compound	case	functional	remark	result
gaseous PtMe2(cod)⁻	doublet, anion of: (1,5-cyclooctadiene)dimethylplatinum	ωB97X-D3(BJ)	more diffuse functions might bind the anion more; the ion is at best metastable	center-to-ligand d_min(Pt–C) 2.100 Å; maximum Pt–C distance (central atom to ligand) 2.186 Å; C–Pt–C angle 86 °; C-Pt-cod angle 137 degrees
gaseous Pt(MeCp)	name: (methylcyclopentadienyl)platinum	ωB97X-D3(BJ)	-	center-to-ligand d_min(Pt–C) 2.073 Å; maximum Pt–C distance (central atom to ligand) 3.281 Å
gaseous Pt(CO)3(CNMe)	CNMe: methyl isocyanide	PBE0-D3(BJ)	-	d_min(Pt-C), central atom to ligand 1.935 Å; d_max(Pt-C), center to ligand 2.012 Å; intrinsic atomic orbital charge on the central Pt 0.85 e; net atomic charge of the central platinum atom by Bader partitioning 0.33 e
gaseous Pt(cod)⁺	doublet, cation of: (1,5-cyclooctadiene)platinum	ωB97X-D3(BJ)	-	center-to-ligand d_min(Pt–C) 2.165 Å; maximum Pt–C distance (central atom to ligand) 2.182 Å
gaseous PtCpMe3	-	PBE0-D3(BJ)	-	d_min(Pt-C), central atom to ligand 2.048 Å; d_max(Pt-C), center to ligand 2.320 Å; intrinsic atomic orbital charge on the central Pt 1.02 e; net atomic charge of the central platinum atom by Bader partitioning 0.53 e
gaseous PtMe3(OH)	name: hydroxotrimethylplatinum	ωB97X-D3(BJ)	-	center-to-ligand d_min(Pt–C) 1.998 Å; maximum Pt–C distance (central atom to ligand) 2.034 Å; Pt–O separation 1.972 Å; min ∠C-Pt-C 78 °; largest C–Pt–C bond angle 93 °; smallest ∠(C–Pt–O) 94 °